Cs2Rb2AuBr3 (Cmmm, #65) by PET-OMat-S (machine-learned potential) => transverse speed of sound in a polycrystal 1.181 km/s, elastic Debye temperature 108.3 K
Cd4Hg2Se4TeS (Cm, #8) by PET-OMAD-S (machine-learned potential) => transverse speed of sound in a polycrystal 1.481 km/s, elastic Debye temperature 162.4 K
Na4AuBr2Cl (P2/m, #10) by DFT (PBEsol) => transverse speed of sound in a polycrystal 1.691 km/s, elastic Debye temperature 191.3 K
CuNbGe (I4/mmm, #139) by DFT (PBEsol) => transverse speed of sound in a polycrystal 3.166 km/s, elastic Debye temperature 431.3 K
Pt2AgAu5 (I4/mmm, #139) by EAM (force field) => transverse speed of sound in a polycrystal 1.350 km/s, elastic Debye temperature 179.6 K
NaRhF6 (R-3) by DFT (PBEsol) => transverse speed of sound in a polycrystal 1.333 km/s, elastic Debye temperature 174.9 K
Be4Te3O (P-43m, #215) by DFT (PBEsol) => transverse speed of sound in a polycrystal 2.977 km/s, elastic Debye temperature 380.3 K
aluminum vanadate (Cmcm, #63) by DFT (PBEsol) => transverse speed of sound in a polycrystal 4.392 km/s, elastic Debye temperature 656.3 K
Y6Ge2Te3Se (C2) by SevenNet-l3i5 (machine-learned potential) => transverse speed of sound in a polycrystal 2.118 km/s, elastic Debye temperature 233.3 K
Mg2Cd2STe3 (Cm, #8) by DFT (PBEsol) => transverse speed of sound in a polycrystal 1.716 km/s, elastic Debye temperature 183.1 K
ScCuSnS3 (P21/m, #11) by DFT (PBEsol) => transverse speed of sound in a polycrystal 2.200 km/s, elastic Debye temperature 275.0 K
YAg (Cmcm, #63) by HSE06 hybrid DFT => transverse speed of sound in a polycrystal 1.463 km/s, elastic Debye temperature 168.6 K
Ga2AlBN4 (P-42m, #111) by r2SCAN meta-GGA => transverse speed of sound in a polycrystal 5.476 km/s, elastic Debye temperature 849.6 K
CoCuNi2 (P2/m, #10) by EAM (force field) => transverse speed of sound in a polycrystal 2.911 km/s, elastic Debye temperature 433.3 K
HZO (I41/a, #88) by r2SCAN meta-GGA => transverse speed of sound in a polycrystal 2.867 km/s, elastic Debye temperature 429.6 K
Zn2Sn2BiP2As (C2) by r2SCAN meta-GGA => transverse speed of sound in a polycrystal 2.406 km/s, elastic Debye temperature 269.4 K
Cu2SiTeS2 (Cc, #9) by PET-OMat-S (machine-learned potential) => transverse speed of sound in a polycrystal 2.454 km/s, elastic Debye temperature 299.2 K
Au2Cd (Immm, #71) by r2SCAN meta-GGA => transverse speed of sound in a polycrystal 1.143 km/s, elastic Debye temperature 146.3 K
MgZnHg2S4 (Cm, #8) by r2SCAN meta-GGA => transverse speed of sound in a polycrystal 1.869 km/s, elastic Debye temperature 218.8 K
Zn2Si2P2SbAs (C2, #5) by PET-OMAD-S+D3(BJ) (machine-learned potential) => transverse speed of sound in a polycrystal 3.070 km/s, elastic Debye temperature 371.4 K
BaSr2CaO4 (P4/mmm) by DFT (PBEsol) => transverse speed of sound in a polycrystal 3.270 km/s, elastic Debye temperature 418.8 K
B5P2As2Sb (R3m, #160) by DFT (PBEsol) => transverse speed of sound in a polycrystal 5.139 km/s, elastic Debye temperature 705.2 K
Zr3SnO8 (Immm, #71) by DFT (PBEsol) => transverse speed of sound in a polycrystal 4.032 km/s, elastic Debye temperature 575.9 K
Ba4Ga4Al3Si (I-42m) by MACE-MPA-0 (machine-learned potential) => transverse speed of sound in a polycrystal 1.940 km/s, elastic Debye temperature 210.4 K